| Compound | Symmetry | Case | Functional | Remark | Result |
|---|---|---|---|---|---|
| cubic PtAl₂ (platinum dialuminide) | Fm3̄m | freestanding 1.67 nm thick membrane with (100) surface orientation, made, 11 atomic layers, symmetric Al termination | RPBE on rescaled r2SCAN geometries | - | electronic density of states at the Fermi energy, N(EF) 0.360 states/(eV atom) |
| adsorbed BH₃ on Ru(101̄5) with preadsorbed B at 11.8 atoms/nm² | - | lateral cell area: 1.35 nm² | r2SCAN+rVV10//rev-vdW-DF2 | the same calculation in rev-vdW-DF2 missed its lab check on clean surfaces | adsorption energy, with more negative values meaning stronger binding -2.96 eV; change in E_ads with respect to the pristine surface (positive = less strongly bound) 0.24 eV |
| Ag at the Ir/SiO₂ coincidence phase boundary, (111) plane of Ir against the O-terminated (0001) plane of α-quartz SiO₂ | - | one impurity atom per 0.83 nm², near-coincidence match of 13:4 surface cells, in-plane rotation 13.9°, misfit accommodated by straining SiO₂ -0.4% and -0.4% | r2SCAN | not checked against measurements; an idealized interface, with no sites tried inside the SiO2; the partner has distorted; the fracture surfaces are metastable; the bare oxygen-rich face may have a lower form | free-surface segregation energy of a solute from a substitutional site in bulk Ir to the Ir fracture surface (negative if bound) -1.44 eV |
| orthorhombic GeAsSe | Pnna | O in an interstitial position | r2SCAN+rVV10 with HSE06 band edges | a charge may not be stable; a lower state may be missing | E_CBM - E(0/2−) 0.26 eV |
| Si(100)-(2×1), with one Br on each dimer atom | - | one impact of a neutral 25 eV Ne atom, incident along the normal, on a line that passes 0.93 Å from Br 2.1 Å above the top and 0.70 Å from Si at the top, slab at 0 K | r2SCAN molecular dynamics | one trajectory, not a mean | Ne projectile depth at deepest penetration (from the topmost host atom, positive downward) -0.78 Å; nearest approach of the impinging particle to any bromine atom 1.46 Å; nearest approach of the impinging particle to any silicon atom 1.87 Å; maximum recoil energy of any Si target atom 0.51 eV; maximum recoil energy of any Br target atom 7.82 eV |
| HfZrO4 | Pc | Sr on Hf's site, polar orthorhombic phase, Hf and Zr in alternate (001) planes, charge 0 | r2SCAN | - | Bader charge of one O atom 4.7 Å from the defect center -1.37 e |
| bare monoclinic HfO₂(1̄11) substrate | - | ordered monolayer of the carboxylic acid C7H5F9O2 (R-COOH → RCOO* + H*, R = 1H,1H,2H,2H-perfluorohexyl, H* on a surface anion) | BEEF-vdW on rev-vdW-DF2 geometries | not checked against measurements; a small difference, which magnifies errors | differential reaction energy per molecule from 2.29 to 3.44 molecules/nm² (negative = favorable) -1.7 eV |
| α-quartz SiO2 | P3221 | N on O's site next to interstitial Li, charge -1, spin 1/2, about C1 symmetry, nucleus: Si with 4 O at 1.66 to 1.74 Å, with the most spin | HSE06 | this charge is never the stable one; the isotropic part lacks core polarization | ²⁹Si A-tensor principal component of least magnitude -927 MHz; median-magnitude eigenvalue of A(²⁹Si) -935 MHz; largest-magnitude principal value of the ²⁹Si hyperfine tensor -1045 MHz |
| a-InGaZnO (In:Ga:Zn = 2:3:1) | - | O atom (bonded to 2 In, 1 Ga and 1 Zn; 2.91 Å from the defect) at interstitial H (charge -1; as H on metal; nearest metals Ga at 1.9 Å, In at 1.9 Å, Ga at 3.0 Å, Ga at 3.2 Å and Ga at 3.3 Å) | LAK on r2SCAN geometries | such values missed their lab check; a learned potential made the glass; usually not the lowest form at this charge | ¹⁷O quadrupolar coupling constant C_Q 5.47 MHz |
| alpha-alumina | - | Zr at the Al position adjacent to H in an interstitial position, charge -1, spin 1/2, about C1 symmetry, nucleus: H with 1 Al at 1.68 Å and 1 Zr at 1.77 Å, part of the defect, 1.77 Å from the atom with the most spin | HSE06 | - | ¹H isotropic hyperfine coupling constant -22.4 MHz; axial component b of the ¹H hyperfine tensor (with A∥ = a + 2b) 7.20 MHz; spin density integrated over the atom's Voronoi cell 0.054 electrons; s-orbital spin population in the atom's PAW sphere -0.005 electrons; l = 1 component of the spin population in the atom's PAW sphere 0.001 electrons |
| SiGe (space group F-43m) doped with 7.3×10²⁰ cm⁻³ Be occupying 3.12% of the Ge sublattice | - | periodically doped ordered alloy, neutral impurities, r2SCAN cell parameters from before doping, excluding SOC | LAK on r2SCAN geometries | not checked against measurements | doping-induced valence band edge shift (aligned at the host cores) 0.186 eV; retained spectral weight at the valence band maximum (VBM) 95 %; beryllium character of the valence band edge 3.5 %; shift of the conduction band minimum on doping, referenced to the host atomic cores 0.094 eV; CBM spectral weight 99 %; Be contribution to the conduction band minimum 0.2 % |
| O vacancy with added NH near the interface of nitrided SiO2 on the polar faces of 4H-SiC | - | 0.9 Å past interface 1 into nitrided amorphous SiO₂ on the 4H-SiC(0001) Si face | HISS | one site in one model; the passivant doesn't stay bonded at the defect; not checked against measurements | binding energy (positive if bound) relative to a free NH radical (Fermi level at the CBM of 4H-SiC) 6.86 eV |